DFT results

Compound, System, Method, Remark, Result
atomic O adsorbed on Ni-terminated δ-Ni2Si(100) (axes b < a < c) precovered with 5.7 CO per nm², lateral cell area: 1.05 nm², RPBE//rev-vdW-DF2, the same calculation in rev-vdW-DF2 missed its lab check on clean surfaces, formation energy referenced to gas-phase H2O and H2 0.21 eV; change in E_ads with respect to the pristine surface (positive = less strongly bound) 0.15 eV
missing O atom near the interface of amorphous HfO2 with amorphous Al2O3, "interface 1, depth 5.0 Å into a-Al2O3, first shell of 3 Al, Fermi energy at the a-HfO2 VBM, molecular O2 as reference", r2SCAN, one site in one model; not converged with the cell's size; not checked against measurements, formation energy for a defect charge of 0 7.05 eV
aluminum adatom on aluminum-precovered ruthenium (0001) (13.2 × 10¹⁴ preadsorbed atoms/cm²), lateral cell area: 1.59 nm², optB88-vdW//rev-vdW-DF2, the same calculation in rev-vdW-DF2 missed its lab check on clean surfaces; the surface itself rearranges; the search may have missed a lower arrangement of the layer, formation energy relative to Al(s) -0.57 eV
hydrogen interstitial (H_i) in amorphous In-Sn oxide with In:Sn = 1:1, "3 sites averaged, each with 2 In about it, Fermi level at E_C, relative to ½H2", HSE06, a learned potential made the glass; not checked against measurements, formation energy in charge state -1 (hydride configurations only for charge -1) 1.69 eV
CHCHCCHO on Rh(100), -, optB88-vdW//rev-vdW-DF2, the same calculation in rev-vdW-DF2 missed its lab check, "E_form (ref. CH4(g), H2O(g), H2(g)) 3.46 eV"
Ir(Me-amd) adsorbed on Si-terminated IrSi(011) (axes b < a < c) precovered with 15.3 Si per nm², "1.57 nm² cell, Me-amd: N,N'-dimethylacetamidinate", optB88-vdW//rev-vdW-DF2, "the same calculation in rev-vdW-DF2 missed its lab check on clean surfaces; the surface itself rearranges; the layer rearranges into a higher form than its reference, and a lower one may exist; the layer is metastable", "energy of formation from Ir(s), CH4(g), NH3(g) and H2(g) 1.72 eV; change in E_ads with respect to the pristine surface (positive = less strongly bound) -1.44 eV"
C substituting for Si close to the interface between SiO2 and 4H-SiC(1-100), "0.3 Å into the amorphous SiO2 from interface 1, at a site bonded to 1 C + 3 O, Fermi level at the VBM of 4H-SiC, against graphite and Si", HISS, one site in one model; involves a charge that breaks a bond of the interface's own; not checked against measurements, formation energy for a defect charge of -1 9.78 eV
interstitial O atom in the vicinity of the a-Al2O3/a-InGaZnO4 interface, "4.4 Å from interface 1 in a-InGaZnO4, bonded to 2 O for q = +2 and to 2 Ga + 1 Zn for q = -2, E_F at the VBM of a-InGaZnO4, relative to O2 molecules", HISS, one site in one model; its depth differs with its charge; not checked against measurements, formation energy for a defect charge of +1 -0.70 eV